Co2Sb3 (R-3c), (11-20) slab, 9.6 Å film by HSE06 => density of states within about 0.2 eV of the Fermi energy 0.355 states/eV per atom
CsCrSe2 (R-3m), substitutional chlorine on the selenium site, 1 in 14 by r2SCAN => total magnetic moment per cell 22 μ_B, maximum atom-resolved spin moment 3.369 μ_B
CaY4Pt5 (P4/mmm), (101) slab, 13.5 Å film by SOGGA (remark: doubtful: it includes the strain energy of another functional's geometry) => surface energy γ 1.7 J m⁻²
Co2ZnAl3 (P4/mmm), (110) slab, 8.1 Å film by PBEsol => density of states within about 0.2 eV of the Fermi energy 0.571 states/eV per atom, electron spin polarization in an energy window around EF -7.37 %, maximum atom-resolved spin moment 0.134 μ_B
TaCu2Al (P4/mmm), neutral aluminum on the copper site, 32-atom cell by HSE06 => density of states within about 0.4 eV of the Fermi energy 0.336 states/eV per atom
cubic calcium fluoride, substitutional bismuth on the calcium site, 1 in 8 by PBEsol => total magnetic moment per cell 1 μ_B, maximum atom-resolved spin moment 0.295 μ_B
MgHfZn2 (Fm-3m) by SOGGA (remark: doubtful: it includes the strain energy of another functional's geometry) => formation energy per atom -0.1 eV per atom
In4GaAl2As7 (P1) by HSE06 => calculated width of the largest electronic gap close to EF 1.157 eV, calculated energy of the lowest unoccupied state relative to the highest occupied state 1.157 eV
Y2ZrO5 (C2/c), neutral yttrium vacancy, 32-atom cell by HSEsol => calculated width of the largest electronic gap close to EF 3.075 eV, calculated energy of the lowest unoccupied state relative to the highest occupied state 1.755 eV, total magnetic moment per cell 3 μ_B, maximum atom-resolved spin moment 0.853 μ_B
Ba2CuSi2O7 (P-421m) by r2SCAN-L => net spin moment 0.1 μB per atom
magnesium boron nitride (P4/mmm), substitutional cadmium on the boron site, 1 in 4 by r2SCAN => cell parameter a 3.066 Å, length of lattice vector c 8.318 Å, mean dopant-site bond length (CN = 2) 1.960 Å, ΔV_atom/V_atom 4.739 %
PdAu (C2/m), neutral oxygen interstitial, 36-atom cell by HSEsol => density of states within about 0.4 eV of the Fermi energy 0.408 states/eV per atom